Computed values

* InN(0001) with H background coverage around the reaction site, reaction AlCl3(g) + NH2* → NH(AlCl2)* + HCl(g) (exchange with a surface group; the two bonds swap partners) at a surface In atom, three-quarters of the surface atoms H-terminated, an adjacent In among them, A = 1.30 nm² per cell: r2SCAN+rVV10 (remark: other bonds change too; the saddle covers only a later part of the step; the saddle may be that of another motion; the surface rearranged as it relaxed) zero-point contribution to the activation energy from an intermediate -0.18 eV, ΔE_ZPE of the TS with respect to the separated reactants -0.13 eV
* AlN(10-10), with one OH on each top Al and one H on each top N, band of the Si-O stretch of O bonded to Al and Si (mixed with the Al-O stretch of O bonded to Al and Si; one mode per cell) at the reacting site after the step O-H* + SiMe3(NMe2) → O-SiMe3* + HNMe2, 0.9 nm² cell: r2SCAN+rVV10 (remark: the product may have lower forms) mean bond distance of the stretching bonds 1.641 Å, axial component of the bond's Cartesian interatomic force constant 24.7 eV/Å², weight of the assigned motion in the band 60 %
* monoclinic ZrO2, O–Hf complex (O_i–Hf_Zr), charge -1, spin 1/2, about C1 symmetry, nucleus: Zr with 8 O at 2.06 to 2.37 Å, 2.35 Å from the atom with the most spin: HSE06 (remark: this charge is never the stable one) CQ(⁹¹Zr) -33.6 MHz, asymmetry of the EFG tensor 0.81, Voronoi spin population of the atom -0.005 electrons, spin-up minus spin-down s occupation in the atom's PAW sphere -0.001 electrons, d contribution to the site's PAW-sphere spin magnetisation -0.004 electrons
* monoclinic HfO2 (P21/c), Li–Ti complex (Li_i–Ti_Hf), charge 0, spin 1/2, about C1 symmetry, nucleus: Hf with 7 O at 2.04 to 2.25 Å, 3.37 Å from the atom with the most spin: HSE06 (remark: hardly checked against measurements for such a metal; the isotropic part lacks core polarization) A_iso(¹⁷⁷Hf) 6.36 MHz, axial part (A∥ − A_iso)/2 of the ¹⁷⁷Hf hyperfine tensor -0.20 MHz
* the reaction Ni(CH2CHCH2)(Cp)* → Ni(CH2CHCH)(Cp)* + H* on Ni/Si-terminated NiSi(111) precovered with 7.8 Ni per nm², 1.16 nm² cell: harmonic transition-state theory on rev-vdW-DF2 (remark: this method missed its lab check on clean surfaces' barriers; the barrier may be far too high, as the path may not begin at the reactant's lowest pose; may be too fast, as any rise to the separated fragments isn't counted) common logarithm of the reaction probability per molecule striking the surface from the gas at 300 °C 0.0
* F-terminated α-Al2O3(0001) (10.2 F/nm²), ligand transfer F* + Al(CH3)3 → CH3* + AlF(CH3)2, which hands CH3 to a top Al atom (originally bonded to 2 O and 2 F; already with 1 CH3 in place of as many F), 1.37 nm² surface cell: ωB97M-V//r2SCAN+rVV10 (remark: not checked against measurements; the ligand ends on another atom; the starting surface has a lower form) ΔE (separated reactants → separated products) -0.43 eV
* amorphous Ta2O5 with 4.7 OH groups/nm², Al atom (in C3H7AlO; bonded to O, and to 3 O of the surface) of the adsorbed product of the step O-H* + O-AlMe(OiPr)* → (O)2Al(OiPr)* + CH4 (earlier: AlMe2(OiPr) monomer binds at O-H and loses Me as CH4), surface concentration Γ = 0.79 nm⁻²: r2SCAN ΔSCF on r2SCAN+rVV10 geometries (remark: not checked against measurements; one small patch, and a learned potential made the glass; the surface is metastable, as it has a lower form; the product may have lower forms) Al 2p3/2 BE shift from Al coordinated to O and 2 C in dimethylaluminum isopropoxide (DMAI) vapor -0.05 eV, initial-state part of the Al 2p3/2 shift (relative to Al bonded to O and 2 C in gaseous AlMe2(OiPr)) 0.90 eV, screening (final-state) part of the Al 2p3/2 binding-energy shift vs. Al bonded to O and 2 C in gas-phase dimethylaluminum isopropoxide -0.95 eV
* h-BN (P63/mmc), B–Al complex (B_N–Al_B), at the measured lattice, charge +1, spin 1/2, about Cs symmetry, nucleus: N with 3 B at 1.45 Å, 3.15 Å from the atom with the most spin, mean of 2 alike: HSE06 smallest-magnitude principal value of the ¹⁴N hyperfine tensor 1.59 MHz, ¹⁴N HFC principal value Aii (second largest in magnitude) 1.65 MHz, ¹⁴N hyperfine A-tensor eigenvalue with the largest absolute value 5.14 MHz, core contribution to A_iso(¹⁴N) -1.02 MHz
* dissociation of adsorbed H2 into 2 adsorbed H on Mo(110) precovered with 2.3 ethylbenzene per nm², 1.75 nm² cell, PhEt: ethylbenzene: harmonic transition-state theory on rev-vdW-DF2 (remark: this method missed its lab check on clean surfaces' barriers; any barrier to entering the layer is left out) log10 of the reactive sticking probability at 300 °C, assuming no blocking by the layer 0.0
* cubic NbN (Fm-3m), isotropic in-plane tensile strain, (110) orientation, out-of-plane lattice spacing optimized: r2SCAN (remark: in r2SCAN the structure is unstable, or nearly so, even before it's strained) ε⊥ at biaxial strain ε∥ = 8% -7.3 %, ε⊥ at biaxial strain ε∥ = 10% -9.1 %, ε⊥ at biaxial strain ε∥ = 12% -10.3 %, ε⊥ at biaxial strain ε∥ = 14% -11.1 %, ε⊥ at biaxial strain ε∥ = 16% -11.7 %, ε⊥ at biaxial strain ε∥ = 18% -12.2 %
* (101)-oriented α-cristobalite SiO2 with a single-silanol surface concentration of 4.9 × 10¹⁴ cm⁻², surface O atom (bonded to H and Si, and to Sr of the adsorbate; 0.1 Å above the adsorbate-free surface's top heavy atom; one of 2 alike) beside reacted Sr(C5Me5)2 (split into C10H15Sr (on O) and C10H16 (with H from the slab, with no bond to the surface)), surface concentration Γ = 0.61 nm⁻²: PBEsol ΔSCF on r2SCAN+rVV10 geometries (remark: its lab check passed, but had no case like this; other products may be lower) BE(O 1s) relative to E_vac of the surface prior to adsorption (single-line experimental calibration) 538.99 eV, oxygen 1s core-electron binding energy shift (ΔCEBE) from the same level in the substrate 1.05 eV
* oxidative addition Cu(acac)(g) + SiH2Cl2(g) → CuH(SiHCl2)(acac)(g), acac: acetylacetonate: ωB97X-D3(BJ) entropy change from separated reactants to the triplet-path TS at 298 K and 1 bar -162.4 J/(mol K), zero-point correction to the triplet barrier height measured from the separated reactants -1.9 kJ mol⁻¹
* amorphous In-Ga-O with In:Ga = 1:2, O atom (bonded to 1 In and 3 Ga; 2.62 Å from the defect) at interstitial H (charge +1; as a hydroxyl; nearest metals Ga at 2.3 Å, In at 2.4 Å, In at 2.6 Å, Ga at 2.7 Å and In at 2.9 Å): r2SCAN (remark: not checked against measurements; a learned potential made the glass; without the cell's charged background, about 0.2 eV higher per unit of positive charge; with the core hole its sign may differ) initial-state O 1s core-level binding energy shift relative to the O average in the defect-free film 0.34 eV, O 1s binding energy shift without final-state effects, relative to the same atom in the absence of the defect 0.22 eV
* reaction AlH3(N(CH3)3)* → AlH3* + N(CH3)3* on Al/Ni-terminated NiAl(110) precovered with 3.2 PF3 per nm², surface cell area 0.94 nm²: harmonic transition-state theory on r2SCAN+rVV10//rev-vdW-DF2 (remark: the same calculation in rev-vdW-DF2 missed its lab check on clean surfaces' barriers; no saddle was found on the path; may be too fast, as any rise to the separated fragments isn't counted) log10(k1/s⁻¹), forward step, T = 200 °C 4.6, log10(k1/s⁻¹), forward step, T = 300 °C 6.6, log10(k1/s⁻¹), forward step, T = 400 °C 8.0, log10 of the reactive sticking probability at 300 °C, assuming no blocking by the layer 0.0
* H-terminated Si(110) (one H per surface Si atom), etch step (*Si)(*SiH)2Si• + CH3Cl(g) → (*Si)(*SiH)2SiCl + CH3(g) (the dangling bond taking Cl from CH3Cl), 1.25 nm² surface cell: HSE06-D3(BJ)//r2SCAN+rVV10 (remark: not checked against measurements) binding energy of the reactant to the surface (negative if bound) -0.24 eV, ΔE_rxn with reactants and products at infinite separation -0.46 eV, reaction energy from separated reactants to adsorbed products -0.58 eV, desorption energy of the gas-phase product 0.12 eV
* aqueous oxidation of the Si-H bond of SiH(CH3)2-H (a cluster model of hydrogen-rich SiC or SiCO) by peracetic acid, +3 explicit H2O, 1 M etchant, 1-step oxidation: ωB97M-V/C-PCM//B3LYP-D4 (remark: this method missed its lab check; B3LYP-D4 and ωB97M-V disagree, so the saddle may be misplaced; probably too high, as this functional overestimates saddles with a long O-O bond) largest free energy barrier at 25 °C measured from the reactants or any preceding minimum 144.1 kJ mol⁻¹, per-bond log10 TST rate (rate in s⁻¹) for 1 M etchant at T = 25 °C -12.4